HSEsol gives NbRu3 (R-3m) a DOS near EF (about ±0.4 eV) of 0.853 states/eV per atom.
DFT-PBEsol predicts that TiVWCo (Imm2) has a DOS near EF (about ±0.4 eV) of 0.774 states/eV per atom and a highest phonon frequency at q = 0 for the cell used in the calculation of 322.5 cm-1.
DFT (LDA) predicts that TiMo3S4Te4 (P3m1) (-0.5% uniaxial strain along [11-20]) has a DOS near EF (about ±0.4 eV) of 0.321 states/eV per atom.
rev-vdW-DF2+SOC predicts that CuAu-I-type PtMn (remark: doubtful: the run may have ended in a false, metastable or unconverged electronic or spin state) has a DOS near EF (about ±0.4 eV) of 0.605 states/eV per atom and a highest spin magnetic moment among all atomic sites of 3.580 μB. In experiments on it, the ordered moment is 4.3 μB (for Mn, neutron diffraction).
HSEsol gives La3Y3In3Mg2Al (Imm2) a DOS near EF (about ±0.4 eV) of 0.469 states/eV per atom.
TPSS gives ordered Ta1.5Nb0.5HfC3 (P3m1) a DOS near EF (about ±0.4 eV) of 0.294 states/eV per atom.
DFT (LDA) predicts that ordered Sn0.25Si0.375Ge0.375 (Pm) has a DOS near EF (about ±0.4 eV) of 0.073 states/eV per atom, a Voigt–Reuss–Hill shear modulus of 47.75 GPa, a Young's modulus (Voigt–Reuss–Hill average) of 116.8 GPa, a highest phonon frequency at q = 0 for the cell used in the calculation of 384.6 cm-1, a Poisson's ratio νH in the Hill approximation of 0.223 and an empirical-model Hv of 7.211 GPa.
DFT-HSE06 gives In6N3PAs2 (P31m) (at 2 GPa) a DOS near EF (about ±0.4 eV) of 0.096 states/eV per atom.
DFT-r2SCAN gives La6Sb3SeS2 (C2/m) a DOS near EF (about ±0.4 eV) of 0.450 states/eV per atom, a highest phonon frequency at q = 0 for the cell used in the calculation of 190.6 cm-1 and an enthalpy of mixing ΔH_mix from the P4/mmm end members La2SbSe and La2SbS of -0.854 meV per atom.
AM05 gives Co6ZnGaSi4 (P6/mmm) a DOS near EF (about ±0.4 eV) of 0.827 states/eV per atom, a spin polarization ratio near the Fermi energy of -9.03 % and a highest spin magnetic moment among all atomic sites of 0.354 μB.
DFT (LDA) predicts that ordered Nb2Te0.5Se0.5 (Imma) has a DOS near EF (about ±0.4 eV) of 0.615 states/eV per atom.
HISS predicts that Ni2CuAl (Fmmm) has a DOS near EF (about ±0.4 eV) of 0.216 states/eV per atom.
rVV10 predicts that TaVSn2 (I4mm) has a DOS near EF (about ±0.4 eV) of 0.823 states/eV per atom.
DFT-PBEsol predicts that Ti4Cr4C3N (I4mm) has a DOS near EF (about ±0.4 eV) of 0.410 states/eV per atom.
LAK predicts that Hf2ZrGa3Al6 (Fmmm) has a DOS near EF (about ±0.4 eV) of 0.279 states/eV per atom.
r²SCAN+D3(BJ) gives Nb3SnS8 (P-3m1) a DOS near EF (about ±0.4 eV) of 0.453 states/eV per atom and a highest phonon frequency at q = 0 for the cell used in the calculation of 340.4 cm-1.
LDA (VWN) predicts that Nb2TiSnS8 (P-1) has a DOS near EF (about ±0.4 eV) of 0.427 states/eV per atom.
PBEsol+SOC gives CuV2O4 (Fd-3m) (remark: not the ground state) a DOS near EF (about ±0.4 eV) of 0.787 states/eV per atom, a highest spin magnetic moment among all atomic sites of 1.366 μB and a maximum magnitude of the site-projected orbital moment of 0.030 μB.
DFT (LDA) gives MgHfIr2 (Immm) a DOS near EF (about ±0.4 eV) of 0.243 states/eV per atom.
DFT-HSE06 predicts that SrAuZn3 (Fmm2) has a DOS near EF (about ±0.4 eV) of 0.436 states/eV per atom.
DFT-r2SCAN gives Mg4Ga4P3N (I4mm) a DOS near EF (about ±0.4 eV) of 0.238 states/eV per atom and a highest phonon frequency at q = 0 for the cell used in the calculation of 685.6 cm-1.
DFT-r2SCAN predicts that K3Hf2ZrTe6 (Cm) has a DOS near EF (about ±0.4 eV) of 0.504 states/eV per atom, a highest phonon frequency at q = 0 for the cell used in the calculation of 195.8 cm-1 and an enthalpy of mixing ΔH_mix from the R3m end members KZrTe2 and KHfTe2 of -2.262 meV per atom.
MS1 gives TiAg2 (P6/mmm) a DOS near EF (about ±0.4 eV) of 0.749 states/eV per atom.
HISS gives Hf2Ru (P4/mmm) a DOS near EF (about ±0.4 eV) of 0.510 states/eV per atom.